InGaP2(112) [zincblende (110)]/AlP(110) heterojunction | HSE06 (remark: not checked against measurements) | valence band offset of InGaP2 with respect to AlP 0.69 eV | conduction band offset of InGaP2 with respect to AlP 0.22 eV
F-43m ZnSe(110) on I-42m Cu2CdSnTe4(101) | r2SCAN+rVV10 with HSE06 band edges | valence band offset of ZnSe with respect to Cu2CdSnTe4 -0.74 eV | conduction band offset of ZnSe with respect to Cu2CdSnTe4 1.09 eV